First-principles data

[r²SCAN+rVV10] polar Pca2_1 Hf₀.₅Zr₀.₅O₂(001) slab between the (0001) faces of two titanium electrodes shorted together, 8 cation planes thick, ordered alloy, hcp Ti strained to fit the film, abrupt single-domain model, polarization counted from cubic fluorite, polarized from bottom to top, with one O moved from the film's outermost layer into the electrode at the bottom interface, one per 79 Å², neutral cell (remark: not checked against measurements; the film became distorted at an interface): ΔNe (Bader, defect to bottom electrode's own atoms) = -1.57, defect-induced Bader electron gain of the top electrode's own atoms = 0.04, Bader charge of the displaced O = -1.51 e, moved O depth into the electrode from its first metal plane = 0.98 Å